CHCNCH adsorbed on Ir(111) / rev-vdW-DF2 / closest C(ads)–Ir(surf) contact 2.01 Å / carbon–hydrogen bond length in the adsorbate 1.10 Å / carbon–carbon bond length in the adsorbate 1.41 Å / largest C-N bond length inside the adsorbate 1.38 Å
CH3N(CH2)CH2 adsorbed on the Al/Ir termination of IrAl(110) / rev-vdW-DF2 / closest C(ads)–Ir(surf) contact 2.14 Å / closest N(ads)–Al(surf) contact 2.01 Å / largest C-N bond length inside the adsorbate 1.50 Å